[DFT (r2SCAN)] NbC in Fm-3m, in tension along [110], other stresses relaxed: Young's modulus (at small strain) = 489 GPa
[DFT (r2SCAN)] Ti5Si3 in P63/mcm, Mn5Si3-type structure, in tension along [2-1-10], other stresses relaxed: Young's modulus (at small strain) = 251 GPa
[r²SCAN+rVV10] hexagonal BN in P63/mmc, layered hexagonal structure, uniaxial tension along [2-1-10], other stresses relaxed: Young's modulus (at small strain) = 884 GPa
[DFT (r2SCAN)] cubic Ru in Fm-3m, compressed along the [111] axis, cell otherwise free to relax: Young's modulus (at small strain) = 610 GPa